## diamond cubic Si, nearest-neighbor B_Si–Mnᵢ pair, charge +1, spin 5/2, about C3v symmetry, nucleus: Si with 4 Si at 2.35 to 2.36 Å, 4.84 Å from the atom with the most spin, mean of 3 alike
HSE06 results
net unpaired spin inside the atomic Voronoi polyhedron: 0.021 electrons
PAW-sphere s spin population of the atom: 0.002 electrons
site-projected net spin of p character (PAW sphere): 0.007 electrons
integrated d spin density inside the atomic PAW sphere: 0.001 electrons

## β-Si₃N₄, Sn_Si, charge -1, spin 1/2, about Cs symmetry, nucleus: Si with 4 N at 1.69 to 1.77 Å, 3.0 Å from the atom with the most spin, mean of 2 alike
DD-PBE0 on HSE06 geometries results
remark: this charge is never the stable one
net unpaired spin inside the atomic Voronoi polyhedron: 0.005 electrons

## baddeleyite-type HfO₂, nearest-neighbor La_Hf–V_O pair, charge 0, spin 1/2, on the O site with 3 Hf at a mean 2.08 Å, about C1 symmetry, nucleus: Hf with 6 O at 2.01 to 2.24 Å, 3.57 Å from the atom with the most spin
HSE06 results
net unpaired spin inside the atomic Voronoi polyhedron: 0.231 electrons
PAW-sphere s spin population of the atom: 0.003 electrons
site-projected net spin of p character (PAW sphere): 0.008 electrons
integrated d spin density inside the atomic PAW sphere: 0.107 electrons

## α-quartz SiO₂, Y_Si, charge +1, spin 1, about C1 symmetry, nucleus: Si with 4 O at 1.59 to 1.67 Å, 3.94 Å from the atom with the most spin
PBEsol on HSE06 geometries results
remark: a lower, rearranged state exists
net unpaired spin inside the atomic Voronoi polyhedron: -0.005 electrons